## hole carrier in rutile-phase SnO<sub>2</sub> with applied lattice strains of −0.8% and 0%
HSE with exact exchange tuned to Koopmans' condition for each design results
polaron stabilisation energy: 0.276 eV
hopping activation energy E<sub>a</sub>: 0.331 eV
vertical (optical) detrapping energy: 1.69 eV
energy retained after loss of the hole: 0.000 eV

## single hole in the corundum polymorph of Ga<sub>2</sub>O<sub>3</sub> subjected to +1.2% and 0% strains
PBEsol+U results
polaron stabilisation energy: 1.12 eV
hopping activation energy E<sub>a</sub>: 0.523 eV
vertical (optical) detrapping energy: 2.90 eV